Calculated properties

The band of the antisymmetric C-H stretch of CH2 bonded to two C (2 modes per cell) at the reacting site after the step O-H* + SiMe3(NC4H8) → O-SiMe2(NC4H8)* + CH4 on α-cristobalite SiO2(101) with 4.9 single silanols per nm² (1.6 nm² cell) was studied in rev-vdW-DF2 (remark: such values missed their lab check in r2SCAN+rVV10; the product may have lower forms), where its harmonic wavenumber (intensity-weighted mean) equals 3021 cm-1. Within r²SCAN+rVV10//rev-vdW-DF2, the surface step Rh(chd)* + O* → Rh(cyclo[CH$_{2}$CHCHCHCHCH])* + OH* on the Rh(100) surface (chd: 1,3-cyclohexadiene) (remark: the same calculation in rev-vdW-DF2 missed its lab check; a lower path, on which other bonds change too, may exist) is found to have an activation barrier from the separately adsorbed reactants of 1.08 eV. An N atom (in C4H13N2OSn; bonded to 2 C and Sn) of the adsorbed product of the step O-Sn(NMe2)3* + H2O → O-Sn(NMe2)2(OH)* + HNMe2 (earlier: Sn(NMe2)4 binds at O-H and loses NMe2 as HNMe2) on a-InGaZnO$_{4}$ (6.9 OH/nm²) (coverage 0.86 per nm²) was studied in HSE06 ΔSCF on r²SCAN+rVV10 geometries (remark: not checked against measurements; one small patch, and a learned potential made the glass; the surface is metastable, as it has a lower form; the product may have lower forms), where its core-level N 1s binding-energy shift (relative to N bonded to 2 C and Sn in gaseous Sn(NMe2)4) equals -1.35 eV. Within HSE06 ΔSCF on r²SCAN geometries, substitutional Ag on the Ti site in tetragonal SrTiO$_{3}$ (charge -3, atom: O with 1 Ti at 1.78 Å, 1 Ag at 2.22 Å and 4 Sr at 2.49 to 3.09 Å, 2.2 Å from the defect) (remark: such values missed their lab check) is found to have a core-level O 1s binding-energy shift (relative to the same site in the perfect crystal) of -0.37 eV and a core-level O 1s binding-energy shift (relative to the mean over O's sites in the perfect crystal) of -0.37 eV. A defect pair of substitutional W on the Hf site and substitutional Si on the Hf site in ordered Hf$_{0.5}$Zr$_{0.5}$O$_{2}$ in #7 (polar orthorhombic phase, Hf and Zr in alternate (001) planes, charge +1, spin 1/2, about C1 symmetry) was studied in DD-PBE0 on HSE06 geometries, where its net spin on all the Hf atoms equals 0.01 electrons, its net spin on all the O atoms equals 0.21 electrons, its net spin on all the Si atoms equals 0.00 electrons, its net spin on all the W atoms equals 0.74 electrons and its net spin on all the Zr atoms equals 0.04 electrons. A defect pair of substitutional Ta on the Hf site and substitutional C on the O site in monoclinic HfO$_{2}$ in #14 (charge -2, spin 1/2, on the O site with 4 Hf at a mean 2.20 Å, about C1 symmetry, nucleus: O with 2 Hf at 2.03 to 2.11 Å and 1 Ta at 2.08 Å, 2.08 Å from the atom with the most spin) was studied in PBEsol on HSE06 geometries, where its isotropic ¹⁷O hyperfine coupling a equals 4.06 MHz, its axial ¹⁷O hyperfine coupling b (A∥ = a + 2b) equals -1.97 MHz, its quadrupole coupling eQVzz/h of ¹⁷O equals -1.60 MHz and its net spin on the atom (in its Voronoi cell) equals 0.038 electrons. Within optB88-vdW//rev-vdW-DF2, HCOOH* → HCO* + OH* on C$_{6}$H$_{6}$-precovered Mo(321) (1.2 C$_{6}$H$_{6}$/nm²) (1.67 nm² cell) (remark: not checked against measurements) is found to have a reaction energy (each species adsorbed separately) of -1.72 eV. Within r²SCAN+rVV10, a C atom (bonded to 2 H, N and C; C-N 1.50 Å, C-C 1.52 Å) of intact adsorbed Zr(NEtMe)4 on pristine β-Si$_{3}$N$_{4}$(0001) (coverage 0.67 per nm²) (remark: the surface is metastable, as it has a lower form; partly dissociated, with a bond stretched by over 18%) is found to have a shortest bond length C-H of 1.08 Å, a longest bond length C-H of 1.09 Å and a height above the adsorbate-free surface's top heavy atom of 1.8 Å. Within r²SCAN on r²SCAN+rVV10 geometries, reacted CF2 (turned into C2H3F2 (with CH3 from the slab, on Si)) on Si(111) with CH$_{3}$ chemisorbed on all top-layer Si atoms, one per atom (coverage 0.87 per nm²) (remark: other products may be lower) is found to have a shift of the vacuum level by the adsorbate (relative to the adsorbate-free surface) of 0.13 eV. Within r²SCAN, the F-H pair (F off-centre on a vacant Ru site and interstitial H) in Ru in P63/mmc (96-site supercell, 2.04 Å apart, sharing no host neighbours, F beside 4 Ru, H beside 3 Ru) is found to have a shortest H-Ru distance of 1.81 Å. A PKA on the Al sublattice of AlSb (aluminum antimonide) in #216 (bonded to 4 Sb, 144-atom cell at 0 K, kicked along [1 1 0.17], 28° from pointing at a bonded neighbour, on a line that passes 0.5 Å from the Al atom 4.3 Å ahead) was studied in r²SCAN molecular dynamics, where its farthest excursion of the struck atom (after a recoil of 6.91 eV) equals 2.80 Å, its farthest excursion of the struck atom (after a recoil of 8.29 eV) equals 2.97 Å, its farthest excursion of the struck atom (after a recoil of 9.95 eV) equals 3.15 Å, its farthest excursion of the struck atom (after a recoil of 11.9 eV) equals 3.40 Å, its farthest excursion of the struck atom (after a recoil of 14.3 eV) equals 3.91 Å and its farthest excursion of the struck atom (after a recoil of 15.7 eV) equals 5.97 Å. the loss of one H atom from adsorbed CH$_{3}$CH$_{2}$I to the Ir(111) surface, leaving CH$_{3}$CHI* and H*, at a PF$_{3}$ precoverage of 2.9 per nm² (1.03 nm² cell) was studied in RPBE//rev-vdW-DF2 (remark: further bonds break past the saddle), where its activation barrier from the adsorbed reactant equals 1.48 eV and its energy of the transition state less that on the clean surface, both relative to the gas equals 0.39 eV. A Ga atom (bonded to 4 O at 1.81 to 1.90 Å) in amorphous Ga2O3 (defect-free, quenched sample 7) was studied in r²SCAN (remark: such values missed their lab check; a learned potential made the glass), where its quadrupole coupling C_Q of ⁷¹Ga equals 15.5 MHz and its field-gradient asymmetry η equals 0.46. N on O's site next to interstitial H in α-quartz GeO2 in P3121 (in its lowest form at each charge) was studied in r²SCAN (remark: the supercell may bias an open shell's anisotropy; not checked against measurements), where its lowest principal value of the elastic dipole (positive if it expands the crystal) (charge +1, Fermi level at the valence band top) equals -1.4 eV, its middle principal value of the elastic dipole (positive if it expands the crystal) (charge +1, Fermi level at the valence band top) equals 0.8 eV and its highest principal value of the elastic dipole (positive if it expands the crystal) (charge +1, Fermi level at the valence band top) equals 2.4 eV. Ru-site Bi in amorphous Ru$_{72}$B$_{28}$ (mean over sites) was studied in r²SCAN (remark: a learned potential made the glass), where its Bader charge of Bi equals 0.51 e, its Bader volume of Bi equals 17.3 Å³, its magnetic moment of Bi equals 0 μB and its distance from Bi to its nearest atom equals 2.59 Å. the ligand-exchange pathway from MoH(O)$_{2}$I + SiH$_{4}$ to MoH$_{2}$(O)$_{2}$ + SiH$_{3}$I in the gas phase was studied in PW6B95-D3(BJ)//ωB97X-D3(BJ) (remark: not checked against measurements; the saddle lies below the separated products), where its activation enthalpy at 298 K (from separated reactants, singlet path) equals 73.8 kJ/mol. A defect pair of substitutional Y on the Al site and substitutional F on the O site in α-Al$_{2}$O$_{3}$ (charge +1, atom: O with 3 Al at 1.84 to 1.94 Å and 1 Y at 2.28 Å, 2.3 Å from the defect) was studied in PBEsol ΔSCF on r²SCAN geometries (remark: such values missed their lab check), where its core-level O 1s binding-energy shift (relative to the perfect crystal) equals 0.17 eV. Within r²SCAN, a Ga atom (bonded to 4 O; 3.60 Å from the defect) at an O vacancy (charge 0; the missing O was bonded to 1 Ga and 3 Zn; nearest metals Ga at 1.6 Å, Zn at 1.6 Å, Zn at 2.1 Å, Zn at 2.4 Å and Ga at 3.4 Å) in amorphous In-Ga-Zn oxide (In:Ga:Zn = 1:3:6) (remark: not checked against measurements; a learned potential made the glass; with the core hole its sign may differ) is found to have an initial-state Ga 1s binding-energy shift (relative to its element's mean in the defect-free film) of 0.06 eV and an initial-state Ga 1s binding-energy shift (relative to the same atom without the defect) of -0.05 eV. GaP (F-43m) with Si on 1.56% of the P sites (3.9×10²⁰ cm⁻³) (periodic array of neutral dopants, at the undoped r2SCAN lattice, no spin-orbit coupling) was studied in r²SCAN (remark: not checked against measurements), where its shift on doping of the lowest level into which the valence band edge splits equals -0.354 eV, its spectral weight of the lowest level into which the valence band edge splits equals 14 %, its shift on doping of the second-lowest level into which the valence band edge splits equals 0.114 eV and its spectral weight of the second-lowest level into which the valence band edge splits equals 85 %. Within HISS, C on O's site in hexagonal La2O3 in P-3m1 (net spin 0 μB at charge +4 and 1 μB at charge +3, in a metastable form at charge +3) (remark: it has rearranged away from the named sites; one charge is never the lowest (negative U); such values missed their lab check) is found to have a vertical emission energy if radiative (electron capture at charge +4) of 0.72 eV and a vertical photoionization energy (electron release from charge +3) of 3.70 eV. near-interface Ga_Hf in an a-HfO$_{2}$/a-InGa$_{3}$Zn$_{2}$O$_{8}$ stack (0.8 Å into the amorphous HfO2 from interface 2, at a site bonded to 6 O, Fermi level at the VBM of amorphous InGa3Zn2O8, against α-Ga and hcp Hf) was studied in HSE (remark: one site in one model; a hybrid's energy for a metal is a doubtful reference; not checked against measurements), where its formation energy (charge +1) equals 5.18 eV, its formation energy (charge 0) equals 6.98 eV and its formation energy (charge -1) equals 7.73 eV. a Si dangling bond (backed by three Si) near the interface of SiO2 on Si0.75Ge0.25(001) strained to Si (0.8 Å into the Si0.75Ge0.25 from interface 2, total charge 0, reaction: Si-H + NH3 → Si-NH2 + H2) was studied in r²SCAN (remark: one path at one site in one model; not checked against measurements), where its energy of the initial state relative to the neutral passivated site alone and NH3 in the gas equals 0.56 eV, its energy of the transition state relative to the neutral passivated site alone and NH3 in the gas equals 1.59 eV and its energy of the final state relative to the neutral passivated site alone and NH3 in the gas equals 0.64 eV. Substitutional Pt on the In site in cubic In$_{2}$O$_{3}$ (S6-symmetric In site, charge +2, 1 unpaired electron, no free-carrier scattering, 1e20 defects/cm³) was studied in r²SCAN + T-matrix and Boltzmann transport (remark: this method missed its lab check on dopants that give free carriers; leaves out scattering by the defect's spin or reorientation; sensitive to a small gap between the defect's levels), where its mean phonon-defect scattering rate from the mass change alone (0.5 THz) equals 0.0079 ns⁻¹, its mean phonon-defect scattering rate from the mass change alone (1 THz) equals 0.14 ns⁻¹, its mean phonon-defect scattering rate from the mass change alone (1.5 THz) equals 0.95 ns⁻¹, its mean phonon-defect scattering rate from the mass change alone (2 THz) equals 5.3 ns⁻¹, its mean phonon-defect scattering rate from the mass change alone (3 THz) equals 34 ns⁻¹ and its mean phonon-defect scattering rate from the mass change alone (4 THz) equals 27 ns⁻¹. The reaction GeH3SiH3(g) → GeH3* + SiH3* (dissociative adsorption) at the two atoms of one dimer (bare Ge and bare Ge) on H/Ge(001)-(2×1), H-covered everywhere but the reaction site (2.56 nm² cell) was studied in transition-state theory on RPBE//r²SCAN+rVV10 (remark: r2SCAN+rVV10 missed its lab check on barriers), where its log10 of the rate of crossing the barrier in s⁻¹ (from the gas at 1 Torr, per free site, 300 °C) equals -7.4, its log10 of the rate of crossing the barrier in s⁻¹ (from the gas at 1 Torr, per free site, 400 °C) equals -6.1 and its log10 of the rate of crossing the barrier in s⁻¹ (from the gas at 1 Torr, per free site, 500 °C) equals -5.2. a C vacancy near the interface of SiO$_{2}$ on the polar faces of 4H-SiC (model 3) (1.2 Å into the 4H-SiC from interface 1, the Si face, (0001), of 4H-SiC against SiO2, at a site bonded to 4 Si) was studied in HSE (remark: one site in one model; a metastable level; the defect moves or rebonds away from this site; this method missed its lab check), where its transition level above valence band of amorphous SiO2 (+1/0) equals 3.71 eV and its transition level below conduction band of amorphous SiO2 (+1/0) equals 3.76 eV. an Pt adatom on monolayer 1H-MoS$_{2}$ (free-standing, one S vacancy in the upper face) under 6% biaxial tension was studied in rev-vdW-DF2 on r²SCAN+rVV10 geometries (remark: the same calculation in r2SCAN+rVV10 missed its lab check), where its energy relative to an adatom on the pristine sheet (at its deepest site) equals -3.00 eV and its energy relative to an adatom on the pristine sheet (at the transition state for passing through) equals -0.68 eV. Within r²SCAN, a Zn atom (bonded to 4 O and 1 H; to 4 O without the defect; 1.76 Å from the defect) at interstitial H (charge -1; as H on metal; nearest metals Zn at 1.7 Å, Zn at 1.8 Å, Zn at 2.2 Å, Zn at 2.7 Å and Zn at 2.7 Å) in amorphous indium zinc oxide with an atomic In:Zn ratio of 1:5 (remark: not checked against measurements; a learned potential made the glass; usually not the lowest form at this charge; without the cell's charged background, about 0.2 eV higher per unit of positive charge; with the core hole its sign may differ) is found to have an initial-state Zn 1s binding-energy shift (relative to its element's mean in the defect-free film) of -0.28 eV and an initial-state Zn 1s binding-energy shift (relative to the same atom without the defect) of -0.22 eV. A defect pair of a Ga vacancy defect and substitutional Zn on the Ga site in wurtzite GaN (net spin 2 μB at charge -2 and 1 μB at charge -3, in a metastable form at charge -3) was studied in HISS (remark: the pair isn't bound at some charges; such values missed their lab check), where its relaxation energy (charge -2, from the geometry of charge -3) equals 0.70 eV, its Huang Rhys factor (charge -2, from the geometry of charge -3) equals 16, its effective phonon energy (charge -2, along the -2/-3 configuration coordinate) equals 39 meV, its relaxation energy (charge -3, from the geometry of charge -2) equals 0.74 eV, its Huang Rhys factor (charge -3, from the geometry of charge -2) equals 16 and its effective phonon energy (charge -3, along the -2/-3 configuration coordinate) equals 42 meV. a 5-atom Mg cluster on Al(111) (lowest form found, unreacted with the surface) was studied in RPBE (remark: the same calculation in r2SCAN+rVV10 missed its lab check), where its binding energy per atom against isolated adatoms (positive if bound) equals 0.30 eV, its energy to detach one atom as an isolated adatom equals 0.41 eV, its energy per atom relative to the bulk metal equals 0.23 eV, its binding energy per atom against free atoms (positive if bound) equals 1.11 eV and its energy to split into adsorbed clusters of 3 and 2 atoms equals 0.55 eV. Within HSE06+rVV10 on r²SCAN+rVV10 geometries, single Nb atom on freestanding 1T-SnS$_{2}$ monolayer with two S vacancies at nearest sites on opposite faces (where it lands, in a periodic sheet of 46 atoms) is found to have a highest filled level relative to the vacuum (on the atom's side) of -6.10 eV and a lowest empty level relative to the vacuum (on the atom's side) of -4.78 eV. Within HSE06 on r²SCAN geometries, an H atom (neighbours Ga at 1.65 Å (which has 4 O), Ga at 1.95 Å (3 O); nearest O at 2.55 and 2.58 Å) at an O vacancy holding one H (charge 0; as H on metal; the missing O was bonded to 3 Ga; nearest metals Ga at 1.8 Å, Ga at 1.9 Å, Ga at 2.5 Å, Ga at 3.0 Å and Zn at 3.0 Å) in amorphous Ga-Zn oxide (Ga:Zn = 5:1) (remark: a learned potential made the glass; this form is never the stable one in HSE06) is found to have a net s spin on the atom (in its PAW sphere) of 0.015 electrons. Within r²SCAN, substitutional Nb on the Al site in YAG (Y$_{3}$Al$_{5}$O$_{12}$) (on the 16a site with 6 O neighbours at a mean 1.92 Å) is found to have a Bader charge of the Nb atom (defect charge +2) of 2.94 e, a Bader charge of the Nb atom (defect charge +1) of 2.52 e, a Bader charge of the Nb atom (defect charge 0) of 2.05 e, a Bader charge of the Nb atom (defect charge -1) of 1.69 e and a Bader charge of the Nb atom (defect charge -2) of 1.45 e.